When a (11-20) slab of Zr-Os-Hg compound Zr3Os2Hg2 (R3, #146) is calculated with the study of adsorption in HSE06+D4 (starting from r2SCAN's structures), the adsorption energy of hydrogen from HSE06 with the D4 dispersion correction is -1.47 eV.

When Nb3Si5As (001) (C2, #5) is calculated with the study of adsorption in HSE06+D4 (starting from r2SCAN+rVV10's structures), the adsorption energy of hydrogen from HSE06 with the D4 dispersion correction is -0.50 eV.

We ran the study of adsorption in HSE06+D4 (starting from r2SCAN's structures) on the (100) surface of TaVO5 (Pnma) and found that its adsorption energy of hydrogen from HSE06 with the D4 dispersion correction is -0.50 eV.

When the (001) surface of W2AlSi3 (P4mm) is calculated with the study of adsorption in HSE06+D4 (starting from r2SCAN's structures), the adsorption energy of hydrogen from HSE06 with the D4 dispersion correction is -0.88 eV, the adsorption energy of nitrogen from HSE06 with the D4 dispersion correction is -2.00 eV and the HSE06-D4 adsorption energy of H relative to that of N is 1.12 eV.

When a (001) slab of Nb-Mo-In compound Nb2MoIn (P4/nmm, #129) is calculated with the study of adsorption in HSE06+D4 (starting from r2SCAN's structures), the adsorption energy of hydrogen from HSE06 with the D4 dispersion correction is 0.24 eV.